formula, case, method, ionization energy [eV]
alpha-Li2O (111), slab thickness = 13.2 Å, HSE06@PBE, 5.21